Zn2GeF6 (P-31m) by DFT-r2SCAN => G-modulus 26.4 GPa, Young modulus 71.9 GPa, Poisson's ratio 0.36, mass density 4.58 g cm⁻³, hydrostatic bulk modulus 81.7 GPa, AU 0.77
PbLa3I3 (#214) by r2SCAN+rVV10 => G-modulus 15.9 GPa, Young modulus 40.9 GPa, Poisson's ratio 0.28, mass density 6.16 g cm⁻³, hydrostatic bulk modulus 31.2 GPa, AU 3.3
ZnP3O9 (#9) by DFT-r2SCAN => G-modulus 29.0 GPa, Young modulus 70.2 GPa, Poisson's ratio 0.21, mass density 3.10 g cm⁻³, hydrostatic bulk modulus 39.3 GPa, AU 0.45
La4N3S (#166) by DFT-r2SCAN => G-modulus 58.4 GPa, Young modulus 149 GPa, Poisson's ratio 0.28, mass density 6.46 g cm⁻³, hydrostatic bulk modulus 113 GPa, AU 0.05
C8H11NO7 (P-1) by r2SCAN+rVV10 => G-modulus 12.1 GPa, Young modulus 31.3 GPa, Poisson's ratio 0.29, mass density 1.75 g cm⁻³, hydrostatic bulk modulus 19.5 GPa, AU 7.2
Mg2NiSn (P63/mmc) by DFT-r2SCAN => G-modulus 42.9 GPa, Young modulus 108 GPa, Poisson's ratio 0.26, mass density 5.17 g cm⁻³, hydrostatic bulk modulus 74.2 GPa, AU 0.34
HoPt2In (#194) by DFT-r2SCAN => G-modulus 40.0 GPa, Young modulus 109 GPa, Poisson's ratio 0.37, mass density 14 g cm⁻³, hydrostatic bulk modulus 138 GPa, AU 0.24
Cr3Co (#223) by DFT-r2SCAN => G-modulus 107 GPa, Young modulus 252 GPa, Poisson's ratio 0.18, mass density 7.61 g cm⁻³, hydrostatic bulk modulus 131 GPa, AU 0.21
K2TiF6 (P63mc) by DFT-r2SCAN => G-modulus 14.4 GPa, Young modulus 36.7 GPa, Poisson's ratio 0.28, mass density 2.98 g cm⁻³, hydrostatic bulk modulus 27.4 GPa, AU 0.03; vs experiment: K2TiF6 (P-3m1): density = 3.012 g/cm³ (relative density)
BaSnF4 (P4/nmm) by r2SCAN+rVV10 => G-modulus 20.9 GPa, Young modulus 52.5 GPa, Poisson's ratio 0.26, mass density 5.49 g cm⁻³, hydrostatic bulk modulus 32.8 GPa, AU 2.0; vs experiment: density = 5.15 g/cm³ (tetragonal, X-ray density)
KBC9N3F5 (P21/c) by DFT-r2SCAN => G-modulus 4.4 GPa, Young modulus 11.5 GPa, Poisson's ratio 0.32, mass density 1.74 g cm⁻³, hydrostatic bulk modulus 10.4 GPa, AU 0.58
BaNd2PdO5 (#127) by DFT-r2SCAN => G-modulus 60.5 GPa, Young modulus 158 GPa, Poisson's ratio 0.30, mass density 7.51 g cm⁻³, hydrostatic bulk modulus 134 GPa, AU 0.24
MnVF5 (#15) by r2SCAN+U => G-modulus 32.5 GPa, Young modulus 86.7 GPa, Poisson's ratio 0.33, mass density 3.59 g cm⁻³, hydrostatic bulk modulus 86.8 GPa, AU 4.1
Nb5In2 (#12) by DFT-r2SCAN => G-modulus 54.3 GPa, Young modulus 145 GPa, Poisson's ratio 0.34, mass density 8.66 g cm⁻³, hydrostatic bulk modulus 151 GPa, AU 0.98
CaPd4Zn2Al (R-3m) by DFT-r2SCAN => G-modulus 23.7 GPa, Young modulus 64.7 GPa, Poisson's ratio 0.36, mass density 7.85 g cm⁻³, hydrostatic bulk modulus 63.4 GPa, AU 5.1
Ta2Ni2Zn (#127) by DFT-r2SCAN => G-modulus 81.2 GPa, Young modulus 216 GPa, Poisson's ratio 0.33, mass density 12.7 g cm⁻³, hydrostatic bulk modulus 209 GPa, AU 0.86
Pr2Re3Si5 (#128) by DFT-r2SCAN => G-modulus 87.6 GPa, Young modulus 223 GPa, Poisson's ratio 0.27, mass density 9.32 g cm⁻³, hydrostatic bulk modulus 158 GPa, AU 0.45
ScTi3Zn4 (#123) by DFT-r2SCAN => G-modulus 53.2 GPa, Young modulus 136 GPa, Poisson's ratio 0.28, mass density 5.77 g cm⁻³, hydrostatic bulk modulus 104 GPa, AU 3.4
BaIr4In12 (#229) by DFT-r2SCAN => G-modulus 24.4 GPa, Young modulus 64.9 GPa, Poisson's ratio 0.33, mass density 6.96 g cm⁻³, hydrostatic bulk modulus 63.5 GPa, AU 14
Y5Bi4Sb (Immm) by r2SCAN+rVV10 => G-modulus 37.9 GPa, Young modulus 94.3 GPa, Poisson's ratio 0.24, mass density 7.56 g cm⁻³, hydrostatic bulk modulus 61.5 GPa, AU 1.1
ordered CaMg0.5Zn0.5 (#123) by DFT-r2SCAN => G-modulus 18.7 GPa, Young modulus 46.4 GPa, Poisson's ratio 0.24, mass density 2.54 g cm⁻³, hydrostatic bulk modulus 30.1 GPa, AU 2.0
Ni2PdPtGe2 (#99) by DFT-r2SCAN => G-modulus 52.8 GPa, Young modulus 145 GPa, Poisson's ratio 0.37, mass density 11.5 g cm⁻³, hydrostatic bulk modulus 189 GPa, AU 0.50
TiPt5Ga (#123) by DFT-r2SCAN => G-modulus 97.8 GPa, Young modulus 255 GPa, Poisson's ratio 0.30, mass density 16.5 g cm⁻³, hydrostatic bulk modulus 216 GPa, AU 0.30
YZrO3 (#5) by DFT-r2SCAN => G-modulus 80.7 GPa, Young modulus 209 GPa, Poisson's ratio 0.29, mass density 5.48 g cm⁻³, hydrostatic bulk modulus 168 GPa, AU 0.02
KPdPaS3 (#63) by DFT-r2SCAN => G-modulus 24.1 GPa, Young modulus 60.4 GPa, Poisson's ratio 0.25, mass density 5.51 g cm⁻³, hydrostatic bulk modulus 36.3 GPa, AU 2.2
Ba3SnRuO7 (#107) by DFT-r2SCAN => G-modulus 65.9 GPa, Young modulus 169 GPa, Poisson's ratio 0.28, mass density 6.90 g cm⁻³, hydrostatic bulk modulus 128 GPa, AU 0.17
NASICON-type Na4Fe2(PO4)3 by r2SCAN+U => G-modulus 50.2 GPa, Young modulus 129 GPa, Poisson's ratio 0.28, mass density 3.32 g cm⁻³, hydrostatic bulk modulus 96.6 GPa, AU 0.18
BaSi(PO4)2 (#12) by DFT-r2SCAN => G-modulus 61.6 GPa, Young modulus 150 GPa, Poisson's ratio 0.22, mass density 3.93 g cm⁻³, hydrostatic bulk modulus 77.7 GPa, AU 0.90
Sc7As2Te2 (#44) by DFT-r2SCAN => G-modulus 46.1 GPa, Young modulus 116 GPa, Poisson's ratio 0.26, mass density 4.92 g cm⁻³, hydrostatic bulk modulus 78.6 GPa, AU 0.36
LiYbW2O8 (P2/c) by DFT-r2SCAN => G-modulus 44.6 GPa, Young modulus 116 GPa, Poisson's ratio 0.31, mass density 7.83 g cm⁻³, hydrostatic bulk modulus 96.2 GPa, AU 1.1; vs experiment: density = 7.89 g/cm³ (single crystal, X-ray density)
Ni2PtS6 (#12) by r2SCAN+rVV10 => G-modulus 25.2 GPa, Young modulus 64.4 GPa, Poisson's ratio 0.28, mass density 5.16 g cm⁻³, hydrostatic bulk modulus 33.1 GPa, AU 8.7
Sc3HfFe8 (#160) by DFT-r2SCAN => G-modulus 78.0 GPa, Young modulus 197 GPa, Poisson's ratio 0.26, mass density 7.25 g cm⁻³, hydrostatic bulk modulus 137 GPa, AU 0.12